HSE06 with spin-orbit coupling gives Au(SeO3)Br [P-1] a HSE06 Rashba fraction of the CBM spin texture of 0.00 %, a valley splitting at the valence band maximum (HSE06) of 0.000 meV and a direct–fundamental bandgap difference ΔE_g in HSE06 with SOC of 0.13 eV.

r2SCAN predicts that Fe_i in IrGe4 [P3_121] has a binding energy (BE) of one additional Fe atom of -1.32 eV, a relaxation volume of one Fe interstitial of 10.0 Å^3 and a Fe-induced change in net cell magnetic moment (one atom added) of 2.4 Bohr magnetons.

r2SCAN+rVV10 gives NaAcS2 [I41/amd] a mean atomic volume of 27.2 Å³ per atom.

r2SCAN predicts that the (0001) surface plane of In2Ga4O9 [P-3c1] has a surface energy per unit area of 1.17 J/m2.

HSE06 predicts that HfVO4 [P2/c] (remark: the magnetic order is undecided) has a largest site-resolved magnetic moment of 0.77 Bohr magnetons, a spontaneous magnetization of 0.00 T and a lowest energy among non-FM spin configurations, referenced to FM of -1 meV per magnetic atom.

r2SCAN gives OsBe15Sn16As32 [P-4] a mean atomic volume of 22.4 Å³ per atom.

r2SCAN gives the (001) surface plane of Fe3GaAl2 [P4/mmm] (remark: on (001), next to Al and Fe) a final-state energy for N2 dissociation onto adjacent sites (r2SCAN) of 0.13 eV.

r2SCAN predicts that the (001) surface of Y3Ru2Au [P4/mmm] has a workfunction of 4.13 eV.

r2SCAN gives Vac_N[0] in HfVN2 [P6_3/mmc] a vacancy-induced change in total magnetic moment of 0.78 Bohr magnetons.

HSE06 predicts that Zn2GeS4 [I-42m] has a calculated VBM–CBM gap of 3.62 eV.

PBEsol predicts that Cu2SnSe2S [Cmc2_1] has an average surface energy γ_avg of the Wulff particle of 0.293 J/m2, an area fraction of the dominant facet family in the Wulff shape of 38 %, a flatness of the crystal's equilibrium form of 1.34, an elongation of the equilibrium morphology of 1.01, an equilibrium morphology sphericity of 0.85 and an energy of formation of a 5 nm nanocrystal of -0.212 eV atom⁻¹.

r2SCAN+rVV10 predicts that ErPdIn [P-62m] has an incompressibility of 104 GPa.